| formula | case | method | remark | core-level Cu 2p3/2 binding-energy shift (relative to the substrate's own line) [eV] | initial-state part of the Cu 2p3/2 shift (relative to the substrate's own line) [eV] | final-state (screening) part of the Cu 2p3/2 shift (relative to the substrate's own line) [eV] |
|---|---|---|---|---|---|---|
| clean (111)-oriented Cu2O surface | surface Cu atom (bonded to O, and to N of the adsorbate; 0.4 Å below the adsorbate-free surface's top heavy atom) beside reacted SiH3(NiPr2) (split into C6H16NSi (on Cu and O) and H (on Cu)), coverage = 0.81/nm2 | r2SCAN ΔSCF on r2SCAN+rVV10 geometries | its lab check passed, but had no case like this; another termination may be more stable; the surface is metastable, as it has a lower form; includes a rearrangement of the slab; other products may be lower; less sure for a transition metal in a compound | 0.51 | -0.14 | 0.65 |